Simulation summary

We ran ωB97M-V/C-PCM//B3LYP-D4 on the aqueous cleavage of the Si-H bond of Si(SiH3)3-H (a cluster model of silicon) by HF (4 further explicit waters, etchant at 1 mol/L, associative path) (remark: this method missed its lab check; the vibrations don't confirm a saddle) and found that its first transition-state Gibbs energy referenced to infinitely separated reactants (silicon–fluorine bond formation and 2 hydrogen transfers, 25 °C) is 102.4 kJ mol⁻¹.